Calculated properties

Within r2SCAN and HSE06, Ba2CuZnO4 in P4/mmm is found to have an electronic permittivity of 3.93, an ionic permittivity of 7.10, a refractive index of 1.98, a birefringence of 0.026, a reflectance below the gap of 0.109 and an electronic polarisability of 16.5 Å³ per formula unit.
Within HSE06, high-pressure delta-vanadium(V) oxide is found to have an electronic permittivity of 6.84, a refractive index of 2.62, a birefringence of 0.695, a reflectance below the gap of 0.200 and an electronic polarisability of 11.3 Å³ per formula unit. Measurements on V2O5 (Pmmn) find an electronic permittivity of 4 and a refractive index of 2.42.
Within HSE06, KLaPdO3 in C2/m is found to have an electronic permittivity of 4.42, a refractive index of 2.10, a birefringence of 0.348, a reflectance below the gap of 0.126 and an electronic polarisability of 12.2 Å³ per formula unit.
Within r2SCAN+U and PBEsol+U, Ba3Cr2WO9 in P63/mmc is found to have an electronic permittivity of 5.59, an ionic permittivity of 13.3, a refractive index of 2.37, a birefringence of 0.079, a reflectance below the gap of 0.165 and an electronic polarisability of 28.6 Å³ per formula unit.
PtSi3P2 in P1 was studied in r²SCAN, where its electronic permittivity equals 16.3, its ionic permittivity equals 1.88, its refractive index equals 4.04, its birefringence equals 0.218, its reflectance below the gap equals 0.364 and its electronic polarisability equals 20.5 Å³ per formula unit.
rhombohedral Mn₃PS₈ in R3̄m was studied in HSE06, where its electronic permittivity equals 15.2, its refractive index equals 3.90, its birefringence equals 1.887, its reflectance below the gap equals 0.350 and its electronic polarisability equals 43.4 Å³ per formula unit.
Within HSE06, monoclinic CaLa₂TiO₆ in P2₁/c is found to have an electronic permittivity of 4.36, a refractive index of 2.09, a birefringence of 0.046, a reflectance below the gap of 0.124 and an electronic polarisability of 17.1 Å³ per formula unit.
Within HSE06, trigonal Ba₆Ru₃O₁₄ in P3 is found to have an electronic permittivity of 4.27, a refractive index of 2.07, a birefringence of 0.101, a reflectance below the gap of 0.121 and an electronic polarisability of 51.4 Å³ per formula unit.
Within r²SCAN, Ba7Sc6Al2O19 in P63/mmc (remark: has imaginary modes) is found to have an electronic permittivity of 3.93, a refractive index of 1.98, a birefringence of 0.015, a reflectance below the gap of 0.108, an electronic polarisability of 60.6 Å³ per formula unit and a highest polar longitudinal frequency of 1011 cm-1.
Within HSE06, SrInF5 in C2/c is found to have an electronic permittivity of 1.96, a refractive index of 1.40, a birefringence of 0.009, a reflectance below the gap of 0.028 and an electronic polarisability of 7.24 Å³ per formula unit.
SnBS3 in P21/c was studied in HSE06, where its electronic permittivity equals 6.80, its refractive index equals 2.61, its birefringence equals 0.444, its reflectance below the gap equals 0.199 and its electronic polarisability equals 16.5 Å³ per formula unit.
cubic CdZn₇Se₈ in F4̄3m was studied in HSE06, where its electronic permittivity equals 6.07, its refractive index equals 2.46, its birefringence equals 0.000, its reflectance below the gap equals 0.179 and its electronic polarisability equals 56.3 Å³ per formula unit.
Within HSE06, orthorhombic Y₄TiSi₂O₉F₆ in Cmcm is found to have an electronic permittivity of 2.98, a refractive index of 1.73, a birefringence of 0.039, a reflectance below the gap of 0.071 and an electronic polarisability of 26.4 Å³ per formula unit.
rhombohedral magnesium orthovanadate in R3̄m was studied in r²SCAN, where its electronic permittivity equals 3.47, its ionic permittivity equals 5.25, its refractive index equals 1.86, its birefringence equals 0.039, its reflectance below the gap equals 0.091 and its electronic polarisability equals 15.3 Å³ per formula unit.
monoclinic CsHg₂Br₅ in P2₁/m was studied in r2SCAN and r2SCAN+rVV10, where its electronic permittivity equals 3.91, its ionic permittivity equals 11.5, its refractive index equals 1.98, its birefringence equals 0.217, its reflectance below the gap equals 0.108 and its electronic polarisability equals 31.7 Å³ per formula unit.
Within r²SCAN, pyrite-type tin dioxide is found to have an electronic permittivity of 4.77, an ionic permittivity of 16.1, a refractive index of 2.18, a birefringence of 0.000, a reflectance below the gap of 0.138 and an electronic polarisability of 4.41 Å³ per formula unit. Experiment gives SnO2 (cassiterite (rutile), P42/mnm) a size of the birefringence of 0.097 (at 589 nm). Experiment gives SnO2 (rutile, P42/mnm) an electronic permittivity of 3.92 (low temperature). Experiment gives SnO2 (tetragonal, P42/mnm) a refractive index of 1.997 (293 K).